{"formula": "InAl3PSb3", "sg": "R3m", "case": "[11-20] axis strained uniaxially by -1%", "xc": "GGA-PBEsol", "remark": "without LO-TO splitting", "highest zone-center phonon frequency [cm⁻¹]": 417}
{"formula": "AgAuIn2", "sg": "P-3m1", "xc": "rSCAN", "formation energy [eV per atom]": -0.1}
{"formula": "BaMgSe2", "sg": "Cm", "xc": "GGA-PBEsol", "volume [Å³ per atom]": 27}
{"formula": "Ta3W2Mo", "sg": "P4/mmm", "xc": "SevenNet-l3i5 (machine-learned potential)", "elastic constant C44 [GPa]": 63.95, "Poisson's ratio (Hill average)": 0.393, "longitudinal speed of sound in a polycrystal [km/s]": 4.480, "transverse speed of sound in a polycrystal [km/s]": 1.879, "elastic Debye temperature [K]": 246.0}
{"formula": "Mo3Cu", "sg": "Cmmm", "xc": "r²SCAN", "density [g/cm³]": 9.865, "mean distance to the nearest neighbour [Å]": 2.640, "lattice constant a [Å]": 3.204, "lattice constant b [Å]": 4.276, "lattice constant c [Å]": 8.634, "mean distance from the Mo site to its 14 nearest neighbours [Å]": 2.868}
{"formula": "ZrAg2Ga", "sg": "I4/mmm", "xc": "GGA-PBEsol", "remark": "without LO-TO splitting", "highest zone-center phonon frequency [cm⁻¹]": 195}
{"formula": "Sc4SnO8", "sg": "C2/m", "xc": "r²SCAN", "remark": "without LO-TO splitting", "highest zone-center phonon frequency [cm⁻¹]": 693}
{"formula": "K2CsOBr", "sg": "P4/mmm", "xc": "HSE", "theoretical band gap [eV]": 1.6}
{"formula": "Zn2SnSiN4", "sg": "I-4", "xc": "MACE-MPA-0 (machine-learned potential)", "remark": "without LO-TO splitting", "highest zone-center phonon frequency [cm⁻¹]": 733}
{"formula": "Mg2PbGeN4", "sg": "Pmn21", "xc": "r²SCAN", "remark": "without LO-TO splitting", "highest zone-center phonon frequency [cm⁻¹]": 713}
{"formula": "In2Au4AsBi", "sg": "Fmmm", "case": "at the lattice parameters of In2Au4SbBi", "xc": "GGA-PBEsol", "mean distance to the nearest neighbour [Å]": 2.786, "mean distance from the As site to its 6 nearest neighbours [Å]": 2.792}
{"formula": "BaCu2Si", "sg": "P63/mmc", "xc": "r²SCAN", "density of states within about 0.2 eV of the Fermi level [states/eV per atom]": 0.381}
{"formula": "Tl2PdCl3Br", "sg": "Amm2", "case": "-1.6% uniaxial strain along [001]", "xc": "r²SCAN", "remark": "without LO-TO splitting", "highest zone-center phonon frequency [cm⁻¹]": 314}
{"formula": "MgTa2Sn", "sg": "P4/mmm", "xc": "GGA-PBEsol", "lowest optical phonon at the zone centre (negative if imaginary) [cm⁻¹]": 120.8}
{"formula": "Ba6ZrTe3Se5", "sg": "Fmm2", "xc": "MACE-MPA-0 (machine-learned potential)", "formation energy [eV per atom]": -1.8}
{"formula": "Ba2CaS3", "sg": "P-3m1", "xc": "GGA-PBEsol", "theoretical band gap [eV]": 1.9}
{"formula": "HfWS2Te2", "sg": "P3m1", "xc": "vdW-DF-cx+SOC", "theoretical band gap [eV]": 0.0}
{"formula": "VPd2Pt", "sg": "P4/mmm", "xc": "r²SCAN", "remark": "without LO-TO splitting", "highest zone-center phonon frequency [cm⁻¹]": 214}
{"formula": "MgNi2Al", "sg": "P4/mmm", "case": "[110] axis strained uniaxially by +0.75%", "xc": "AM05", "lowest optical phonon at the zone centre (negative if imaginary) [cm⁻¹]": 172.6}
{"formula": "KTlS3", "sg": "Cmc21", "case": "+2.25% [001]/[010] shear strain", "xc": "GGA-PBEsol", "energy relative to the unstrained cell [meV/atom]": 0.357, "shear stress [GPa]": 0.200}
{"formula": "In6PSb5", "sg": "C222", "case": "+4.5% shear strain between [100] and [010]", "xc": "Hartree-Fock", "energy relative to the unstrained cell [meV/atom]": 9.830, "shear stress [GPa]": 1.968}
{"formula": "Ta2Se3", "sg": "P21/m", "xc": "GGA-PBEsol", "lowest optical phonon at the zone centre (negative if imaginary) [cm⁻¹]": 79.36}
{"formula": "Gd3ScO", "sg": "Pm-3m", "case": "+2.4% biaxial strain in the (001) plane, other dimensions held", "xc": "HISS", "remark": "not the ground state", "density of states within about 0.2 eV of the Fermi level [states/eV per atom]": 0.387, "spin polarisation near the Fermi level [%]": 41.15, "largest spin moment on one atom [μB]": 7.285, "energy relative to the unstrained cell [meV/atom]": 13.03, "mean in-plane stress, positive in tension [GPa]": 3.357}
{"formula": "GaAlSSe2", "sg": "Cc", "xc": "GGA-PBEsol", "mean electronic relative permittivity": 6.643, "long-wavelength refractive index (mean over directions)": 2.577}